{"formula": "bismuth vanadium oxide BiVO4", "sg": "P2_1/c, no. 14", "xc": "r2SCAN", "K0 [GPa]": 57, "measured": "BiVO4 (C2/c): bulk modulus = 150 GPa"}
{"formula": "RbVCl6", "sg": "C2/c", "case": "(21-1) surface", "xc": "r²SCAN+rVV10", "surface energy per unit area [J/m²]": 0.21}